hybrid DFT (HSE06) predicts that Cr substituting for Al in wurtzite aluminium nitride (charge -1, spin 2, about C3v symmetry, nucleus: N with 3 Al at 1.83 to 1.85 Å and 1 Cr at 2.07 Å, 2.07 Å from the atom with the most spin, mean of 3 alike) has an isotropic ¹⁴N hyperfine coupling a of -0.48 MHz, an axial ¹⁴N hyperfine coupling b (A∥ = a + 2b) of -0.37 MHz, a quadrupole coupling eQVzz/h of ¹⁴N of 0.42 MHz, a field-gradient asymmetry η of 0.27, a net spin on the atom (in its Voronoi cell) of 0.053 electrons and a net s spin on the atom (in its PAW sphere) of -0.001 electrons. hybrid DFT (HSE06) predicts that As on N's site next to Mn on Ga's site in wurtzite GaN in P63mc (charge 0, spin 2, about C3v symmetry, nucleus: N with 4 Ga at 1.99 to 2.01 Å, 2.54 Å from the atom with the most spin) has an isotropic ¹⁴N hyperfine coupling a of 1.64 MHz, an axial ¹⁴N hyperfine coupling b (A∥ = a + 2b) of 0.21 MHz, a quadrupole coupling eQVzz/h of ¹⁴N of 0.53 MHz, a field-gradient asymmetry η of 0.00, a net spin on the atom (in its Voronoi cell) of 0.018 electrons and a net s spin on the atom (in its PAW sphere) of 0.002 electrons.